Calculated properties

Compound, Symmetry, Theory, Result, observed
Ba3Si2As4, C2/c, DD-RSH-CAM with spin-orbit coupling, "calculated DD-RSH-CAM direct–fundamental gap difference Eg,dir − Eg 0.06 eV", -
garnet-type Ca3Ga2Ge3O12, -, r²SCAN, bulk elastic modulus 148 GPa, "bulk modulus 165 GPa (garnet, single crystal, from measured elastic constants, Brillouin scattering)"
wolframite-type ScNbO4, P2/c, Boltzmann equation in r2SCAN, "relative coherence contribution to the lattice thermal conductivity at 300 K (BTE, r2SCAN) 6.06 %; r2SCAN Boltzmann-transport lattice thermal conductivity anisotropy (highest/lowest direction) at 300 K 1.84; minimum principal component of κph(300 K) from the BTE at the r²SCAN level 5.70 W/m·K; mean fractional phonon linewidth at T = 300 K from r²SCAN Boltzmann transport calculations 1.87 %; BTE-calculated mean phonon thermal conductivity κph at 300 K using the r²SCAN functional 8.31 W/m·K; r²SCAN κl,avg at T = 300 K and grain size d = 20 nm 4.25 W/m·K", -
orthorhombic B2 Hf1 Tc1, Pnma, r²SCAN, superconducting gap variation over the Fermi surface (r2SCAN) 36 %; ξ0 (clean limit) 260.9 nm; clean-limit London penetration depth (r2SCAN) 99 nm; r2SCAN-calculated λ × mean-squared phonon energy 787 meV²; logarithmic moment ω_log of the Eliashberg spectral function at the r2SCAN level 29.2 meV, -
monoclinic Cu2 Ge1 S3 Te1 Zn1, Cm, Boltzmann equation in r2SCAN, "relative coherence contribution to the lattice thermal conductivity at 300 K (BTE, r2SCAN) 1.76 %; r2SCAN Boltzmann-transport lattice thermal conductivity anisotropy (highest/lowest direction) at 300 K 1.25; minimum principal component of κph(300 K) from the BTE at the r²SCAN level 5.88 W/m·K; mean fractional phonon linewidth at T = 300 K from r²SCAN Boltzmann transport calculations 2.76 %; lattice thermal conductivity (κxx + κyy + κzz)/3 at 300 K in r2SCAN 6.52 W/m·K", -
orthorhombic Ga1 Se2 Ta4 Te6, Imm2, "r2SCAN+rVV10 with the gap of HSE06, with independent particles", thin-film extinction coefficient (k) at λ = 365 nm 1.27; film n at 365 nm 3.62, -
tetragonal Cu3 Ga1, I4/mmm, isotropic Eliashberg theory in r2SCAN, superconducting transition temperature from isotropic Eliashberg theory 0.0 K, -
trigonal Au2 Ca3 P4 Zn2, P-3m1, r²SCAN, mean atomic volume 20 Å³ per atom, -